First-principles data

We ran r2SCAN meta-GGA on orthorhombic intermetallic ZrPtZn [Cmcm] and found that its elastic stiffness constant C44 is 34.0 GPa, its elastic stiffness constant C55 is 81.2 GPa and its elastic stiffness constant C66 is 69.1 GPa. When Ba4IrAg [C2/c] is calculated with r2SCAN meta-GGA, the elastic stiffness constant C46 is -0.5 GPa. When monoclinic intermetallic Ba3Pd2In4 [C2/m] is calculated with r2SCAN meta-GGA, the elastic stiffness constant C11 is 61.7 GPa, the elastic stiffness constant C12 is 30.6 GPa, the elastic stiffness constant C13 is 25.6 GPa, the elastic stiffness constant C22 is 75.7 GPa, the elastic stiffness constant C23 is 28.9 GPa and the elastic stiffness constant C33 is 45.3 GPa. We ran r2SCAN meta-GGA on TiRhPdCu [Pmmm] and found that its elastic stiffness constant C44 is 117 GPa, its elastic stiffness constant C55 is 112 GPa and its elastic stiffness constant C66 is 125 GPa. We ran r2SCAN meta-GGA on monoclinic intermetallic Sr2Mg3Zn2 [C2/m] and found that its elastic stiffness constant C11 is 45.2 GPa, its elastic stiffness constant C12 is 27.1 GPa, its elastic stiffness constant C13 is 16.7 GPa, its elastic stiffness constant C22 is 51.7 GPa, its elastic stiffness constant C23 is 27.8 GPa and its elastic stiffness constant C33 is 44.9 GPa. When orthorhombic intermetallic TaNb2W2 [Cmcm] is calculated with r2SCAN meta-GGA, the elastic stiffness constant C11 is 336 GPa, the elastic stiffness constant C12 is 184 GPa, the elastic stiffness constant C13 is 172 GPa, the elastic stiffness constant C22 is 307 GPa, the elastic stiffness constant C23 is 209 GPa and the elastic stiffness constant C33 is 298 GPa. We ran r2SCAN meta-GGA on orthorhombic LuAP and found that its elastic stiffness constant C11 is 364 GPa, its elastic stiffness constant C12 is 154 GPa, its elastic stiffness constant C13 is 139 GPa, its elastic stiffness constant C22 is 357 GPa, its elastic stiffness constant C23 is 145 GPa and its elastic stiffness constant C33 is 395 GPa. When monoclinic intermetallic FeNi6Pd2 [C2/m] is calculated with r2SCAN meta-GGA, the elastic stiffness constant C11 is 270 GPa, the elastic stiffness constant C12 is 169 GPa, the elastic stiffness constant C13 is 160 GPa, the elastic stiffness constant C22 is 270 GPa, the elastic stiffness constant C23 is 172 GPa and the elastic stiffness constant C33 is 281 GPa. When monoclinic Ta2IrTe6 (tantalum iridium telluride) [C2/m] is calculated with r2SCAN+rVV10, the elastic stiffness constant C44 is 47.9 GPa, the elastic stiffness constant C55 is 30.8 GPa, the elastic stiffness constant C66 is 18.3 GPa, the elastic stiffness constant C15 is 8.0 GPa, the elastic stiffness constant C25 is 4.2 GPa and the elastic stiffness constant C35 is 27.6 GPa. When tetragonal intermetallic Rh3Pt5 [I-4m2] is calculated with r2SCAN meta-GGA, the elastic stiffness constant C11 is 324 GPa, the elastic stiffness constant C12 is 191 GPa, the elastic stiffness constant C13 is 190 GPa, the elastic stiffness constant C33 is 332 GPa, the elastic stiffness constant C44 is 110 GPa and the elastic stiffness constant C66 is 122 GPa. When CaLa2MoO6 [P21/c] is calculated with r2SCAN+U, the elastic stiffness constant C11 is 232 GPa, the elastic stiffness constant C12 is 133 GPa, the elastic stiffness constant C13 is 93.2 GPa, the elastic stiffness constant C22 is 228 GPa, the elastic stiffness constant C23 is 96.1 GPa and the elastic stiffness constant C33 is 219 GPa. When trigonal Pb2Bi2Te5 (lead bismuth telluride) [P-3m1] is calculated with r2SCAN+rVV10, the elastic stiffness constant C11 is 60.5 GPa, the elastic stiffness constant C12 is 22.0 GPa, the elastic stiffness constant C13 is 20.9 GPa, the elastic stiffness constant C33 is 30.8 GPa, the elastic stiffness constant C44 is 19.5 GPa and the elastic stiffness constant C14 is -11.5 GPa. We ran r2SCAN+U on rhombohedral Mn3CrO6 (manganese chromium oxide) [R-3] and found that its elastic stiffness constant C11 is 328 GPa, its elastic stiffness constant C12 is 127 GPa, its elastic stiffness constant C13 is 143 GPa, its elastic stiffness constant C33 is 289 GPa, its elastic stiffness constant C44 is 104 GPa and its elastic stiffness constant C14 is -10.3 GPa. We ran r2SCAN+U on monoclinic BaMoF5 (barium molybdenum fluoride) [C2/c] and found that its elastic stiffness constant C11 is 128 GPa, its elastic stiffness constant C12 is 15.5 GPa, its elastic stiffness constant C13 is 42.6 GPa, its elastic stiffness constant C22 is 88.1 GPa, its elastic stiffness constant C23 is 42.4 GPa and its elastic stiffness constant C33 is 84.0 GPa. When monoclinic TlHPO3 [P21/c] is calculated with r2SCAN meta-GGA, the elastic stiffness constant C46 is 0.4 GPa. We ran r2SCAN+rVV10 on monoclinic La5S7 (lanthanum sulfide) [C2/m] and found that its elastic stiffness constant C44 is 21.1 GPa, its elastic stiffness constant C55 is 31.9 GPa, its elastic stiffness constant C66 is 44.0 GPa, its elastic stiffness constant C15 is -6.1 GPa, its elastic stiffness constant C25 is -2.6 GPa and its elastic stiffness constant C35 is -1.2 GPa. We ran r2SCAN meta-GGA on monoclinic intermetallic ZnInGa2 [P21/m] (remark: elastically unstable) and found that its elastic stiffness constant C44 is 10.1 GPa, its elastic stiffness constant C55 is 5.9 GPa, its elastic stiffness constant C66 is 7.6 GPa, its elastic stiffness constant C15 is 2.0 GPa, its elastic stiffness constant C25 is -0.2 GPa and its elastic stiffness constant C35 is 1.8 GPa. We ran r2SCAN+rVV10 on CsEuPSe4 [P21/m] and found that its elastic stiffness constant C44 is 10.8 GPa, its elastic stiffness constant C55 is 4.4 GPa, its elastic stiffness constant C66 is 3.0 GPa, its elastic stiffness constant C15 is -5.6 GPa, its elastic stiffness constant C25 is 0.2 GPa and its elastic stiffness constant C35 is 2.4 GPa. We ran r2SCAN meta-GGA on tetragonal intermetallic MgHf3Ru2 [P4/mmm] and found that its elastic stiffness constant C11 is 302 GPa, its elastic stiffness constant C12 is 81.6 GPa, its elastic stiffness constant C13 is 90.6 GPa, its elastic stiffness constant C33 is 154 GPa, its elastic stiffness constant C44 is 82.1 GPa and its elastic stiffness constant C66 is 80.7 GPa. When rhombohedral Mg2Co3Sb (magnesium cobalt antimonide) [R-3m] is calculated with r2SCAN meta-GGA, the elastic stiffness constant C11 is 195 GPa, the elastic stiffness constant C12 is 68.8 GPa, the elastic stiffness constant C13 is 53.5 GPa, the elastic stiffness constant C33 is 202 GPa, the elastic stiffness constant C44 is 57.6 GPa and the elastic stiffness constant C14 is 12.4 GPa. We ran r2SCAN meta-GGA on tetragonal intermetallic Fe5Co2 [I4/mmm] and found that its elastic stiffness constant C11 is 290 GPa, its elastic stiffness constant C12 is 157 GPa, its elastic stiffness constant C13 is 144 GPa, its elastic stiffness constant C33 is 283 GPa, its elastic stiffness constant C44 is 132 GPa and its elastic stiffness constant C66 is 133 GPa. We ran r2SCAN meta-GGA on orthorhombic intermetallic Y2RhPtGa4 [Amm2] and found that its elastic stiffness constant C11 is 142 GPa, its elastic stiffness constant C12 is 112 GPa, its elastic stiffness constant C13 is 61.5 GPa, its elastic stiffness constant C22 is 200 GPa, its elastic stiffness constant C23 is 88.6 GPa and its elastic stiffness constant C33 is 165 GPa. When monoclinic Sr3TiMo2O9 (strontium titanium molybdenum oxide) [C2] is calculated with r2SCAN+U, the elastic stiffness constant C11 is 307 GPa, the elastic stiffness constant C12 is 112 GPa, the elastic stiffness constant C13 is 129 GPa, the elastic stiffness constant C22 is 293 GPa, the elastic stiffness constant C23 is 127 GPa and the elastic stiffness constant C33 is 289 GPa. We ran r2SCAN meta-GGA on Ti3NbSn2 [P-3m1] and found that its elastic stiffness constant C11 is 209 GPa, its elastic stiffness constant C12 is 99.8 GPa, its elastic stiffness constant C13 is 75.0 GPa, its elastic stiffness constant C33 is 229 GPa, its elastic stiffness constant C44 is 53.5 GPa and its elastic stiffness constant C14 is 11.8 GPa.